Calculated properties

crystal  space group  functional  single-crystal elastic constant C44 [GPa]
InAlTe2  R-3m  PET-MAD-S 1.6 (machine-learned potential)  25.34